Calculated properties

LiMgIn3As4 in P-4m2 by r²SCAN+rVV10 -> B0 57 GPa
cubic O3SrV, double counting: following, kelvin: 600 by r²SCAN+DMFT at 600 K, paramagnetic -> paramagnetic DMFT band gap 0.0 eV
N7Sc6 in P-3m1, (01-14) slab by r2SCAN -> electron work function 2.9 eV
ORb3 in P6_3/mcm, (20-21) slab by r²SCAN+rVV10 -> specific surface energy 0.2 J/m²